Q: What does GFN1-xTB (tight binding) give for cubic AsB3N4 [P-43m, No. 215]?
A: The volume is 8 Å³/atom.